Simulation summary

r2SCAN gives an O atom (bonded to 2 In and 1 Ga; 2.99 Å from the defect) at interstitial H (charge -1; as a hydroxyl; nearest metals Ga at 2.4 Å, Ga at 2.5 Å, Ga at 2.5 Å, Ga at 2.7 Å and In at 3.3 Å) in amorphous In-Ga-Zn oxide (In:Ga:Zn = 1:3:2) (remark: not checked against measurements; a learned potential made the glass; it may ionize in a larger cell; metals trap two of the electrons, and in HSE06 such forms are almost never as stable as charge +1; without the cell's charged background, about 0.2 eV higher per unit of positive charge; with the core hole its sign may differ) an initial-state O 1s binding-energy shift (relative to its element's mean in the defect-free film) of -0.57 eV and an initial-state O 1s binding-energy shift (relative to the same atom without the defect) of -0.59 eV.